CdGa in P-6m2 | r2SCAN | density of states within about 0.2 eV of the Fermi energy: 0.377 states/eV per atom | directionally averaged bare plasma frequency: 10.64 eV | in-plane Drude plasma frequency: 11.12 eV | ω_p ∥ c: 9.592 eV | direction-averaged ρλ: 7.098 10⁻¹⁶ Ω m² | ρλ perpendicular to the c-axis: 6.423 10⁻¹⁶ Ω m²
MgRuPd2 in No. 123 | HSE06 | density of states within about 0.2 eV of the Fermi energy: 0.736 states/eV per atom | Fermi velocity averaged over the Fermi surface: 4.252 10⁵ m/s | elastic modulus C11: 168.4 GPa | elastic modulus C12: 173.1 GPa | elastic modulus C13: 142.2 GPa | elastic modulus C33: 224.4 GPa
PtTa2S4Se2 in No. 12 | LDA | density of states within about 0.2 eV of the Fermi energy: 0.172 states/eV per atom
LaPd2Al in No. 166 | HSE06 | density of states within about 0.2 eV of the Fermi energy: 0.445 states/eV per atom | Fermi velocity averaged over the Fermi surface: 6.394 10⁵ m/s | isotropic shear modulus μ (Hill approximation): 30.75 GPa | Young's modulus (Voigt–Reuss–Hill average): 82.60 GPa | elastic modulus C11: 146.8 GPa | elastic modulus C12: 72.02 GPa
SrYAg2 in No. 123 | HSEsol (remark: doubtful: the average over energy may be far from the value at the Fermi level itself, and can even change the other way) | density of states within about 0.2 eV of the Fermi energy: 0.663 states/eV per atom
LaNiGa in No. 129 | HSE06 | density of states within about 0.2 eV of the Fermi energy: 0.459 states/eV per atom
MoRh in No. 11, cell parameters taken from TaRh | PBEsol | density of states within about 0.2 eV of the Fermi energy: 0.873 states/eV per atom | Fermi velocity averaged over the Fermi surface: 4.361 10⁵ m/s | directionally averaged bare plasma frequency: 6.090 eV | direction-averaged ρλ: 7.171 10⁻¹⁶ Ω m²
Sc2AlTl in Fm-3m | LDA | density of states within about 0.2 eV of the Fermi energy: 0.593 states/eV per atom | Fermi velocity averaged over the Fermi surface: 2.843 10⁵ m/s | isotropic shear modulus μ (Hill approximation): 21.20 GPa | Young's modulus (Voigt–Reuss–Hill average): 58.66 GPa | elastic modulus C11: 85.41 GPa | elastic modulus C12: 83.09 GPa
WV3C4 in P-6m2 | BEEF-vdW | density of states within about 0.2 eV of the Fermi energy: 0.949 states/eV per atom
TaAu6Al in No. 123 | AM05 | density of states within about 0.2 eV of the Fermi energy: 0.324 states/eV per atom
Ca2MgAl3 in No. 166 | PBEsol | density of states within about 0.2 eV of the Fermi energy: 0.555 states/eV per atom | isotropic shear modulus μ (Hill approximation): 37.00 GPa | Young's modulus (Voigt–Reuss–Hill average): 89.13 GPa | elastic modulus C11: 99.16 GPa | elastic modulus C12: 30.26 GPa | elastic modulus C13: 20.54 GPa
LaPdIrGe2 in No. 119, cell parameters taken from LaCoIrGe2 | HSE06 | density of states within about 0.2 eV of the Fermi energy: 0.522 states/eV per atom